The (100) surface of AgCuTeO (space group P4/nmm) (7.5 Å film) was studied in DFT-LDA (remark: doubtful), where its electronic density of states near the Fermi level (within about 0.2 eV) equals 0.600 states/eV per atom. A thin film exposing the (110) face of RuTaZr (thickness ≈ 11 Å) was studied in GGA-PBEsol, where its electronic density of states near the Fermi level (within about 0.2 eV) equals 0.839 states/eV per atom. The (100) surface of LaNbPO (space group P4/nmm) (8.0 Å film) was studied in r²SCAN, where its electronic density of states near the Fermi level (within about 0.2 eV) equals 0.532 states/eV per atom. Ag2Te3 (space group Immm) was studied in GGA-PBEsol, where its electronic density of states near the Fermi level (within about 0.2 eV) equals 0.279 states/eV per atom. Within HSEsol, F6NbZn(11-20) (space group P312, trigonal) (slab thickness = 10.0 Å) is found to have an electronic density of states near the Fermi level (within about 0.2 eV) of 0.552 states/eV per atom. Within HSE, a thin film exposing the (010) face of RuSi2Sr (slab thickness of about 8 Å, surface indexed in the ordered cell) is found to have an electronic density of states near the Fermi level (within about 0.2 eV) of 0.446 states/eV per atom. Co5CrGa4 (space group P4/mmm, tetragonal) was studied in optPBE-vdW, where its electronic density of states near the Fermi level (within about 0.2 eV) equals 0.620 states/eV per atom, its degree of spin polarisation around E_F equals 51.37 % and its maximum site-projected spin moment equals 1.510 μB. Within GGA-PBEsol, C3NbTa2(10-10) (space group P-3m1, trigonal) (slab thickness = 10.9 Å) is found to have an electronic density of states near the Fermi level (within about 0.2 eV) of 0.415 states/eV per atom. Mo2V7W2(001) (space group C2/m, monoclinic) (slab thickness = 17.1 Å) was studied in r²SCAN, where its electronic density of states near the Fermi level (within about 0.2 eV) equals 0.934 states/eV per atom. Within r²SCAN, HfZr2 (space group Cmcm, orthorhombic) is found to have an electronic density of states near the Fermi level (within about 0.2 eV) of 0.801 states/eV per atom. Within vdW-DF2, CrAs2 (space group C2/m) is found to have an electronic density of states near the Fermi level (within about 0.2 eV) of 0.459 states/eV per atom. The (110) surface of Ti3Co2Cu (space group P4/mmm) (6.3 Å film) was studied in DFT-LDA, where its electronic density of states near the Fermi level (within about 0.2 eV) equals 1.026 states/eV per atom and its maximum site-projected spin moment equals 0.004 μB. Within HSE, RuSi2Ti2 (space group P4/mbm, tetragonal) is found to have an electronic density of states near the Fermi level (within about 0.2 eV) of 0.375 states/eV per atom. FePt2Zr5(100) (space group Pbam, orthorhombic) (slab thickness = 3.6 Å) was studied in N12, where its electronic density of states near the Fermi level (within about 0.2 eV) equals 0.961 states/eV per atom. GaAlAsSb (space group Cm) was studied in DFT-LDA, where its electronic density of states near the Fermi level (within about 0.2 eV) equals 0.360 states/eV per atom and its mean Fermi speed equals 9.253 10⁵ m/s. The (10-10) surface of YbCuBi (space group P63mc) (11.9 Å film) was studied in v2-sregTM, where its electronic density of states near the Fermi level (within about 0.2 eV) equals 0.213 states/eV per atom.